First-principles data

substitutional carbon complex at sites B(-1,-2), B(-2,-1), N(-1,-2) and N(-1,-3) in hexagonal boron nitride under an applied strain of (+1%, +1%)
functional: r2SCAN Berry phase and orbital centroids
Stark dipole: 18.0 D